the study of doping limits (r²SCAN, against HSE06's band edges) gives zircon-type ScVO4 (I41/amd) an EF − EV at the p-type doping limit of 1.45 eV and an n-type dopability limit below the conduction-band minimum (CBM) of -0.21 eV.

r²SCAN+U predicts that the lanthanum copper gallium oxide La15Cu16GaO48 (Cm) has a B0 of 160 GPa.

r2SCAN predicts that Sc4C2SBr (R-3m) has a volume of 16.2 Å^3/atom.

r²SCAN+rVV10 predicts that the (0001) surface of Mn2Ga2Se5 (P-3m1) has a surface energy γ of 0.13 J/m^2.

r2SCAN predicts that the zirconium ruthenium antimonide Zr6RuSb2 (P-6) has a volume of 22.1 Å^3/atom.

HSE06 gives Pb18PtZr5Ti12O54 (Pm) a calculated electronic band gap Eg with SOC included of 3.31 eV.

r²SCAN+U gives CuTa2O6 (copper(II) tantalate) (Immm) a G-modulus of 115 GPa and a Young's modulus E of 290 GPa.

HSEsol gives CaLaTaO4F2 (P-1) a magnetization M of 0.00 μB/atom.